GeVI4 [#12] / HSE06 / computed VBM–CBM gap: 2.6 eV